Calculated properties

* AlMgSc₂ [Fm3̄m, #225]: r2SCAN stiffness coefficient c11 95.3 GPa, stiffness coefficient c12 54.4 GPa, stiffness coefficient c44 81.3 GPa
* ZnN2F2 [P-3m1]: r2SCAN+rVV10 bandgap pressure coefficient αP 103 meV/GPa, calculated bandgap volume deformation potential αV -2.15 eV, calculated dE_g^dir/d ln V -2.15 eV, inverse volume compressibility 20.9 GPa